Calculated properties

Within r2SCAN, NbCoGa [P-62m] is found to have a net magnetic moment μ of 0.33 μB per atom.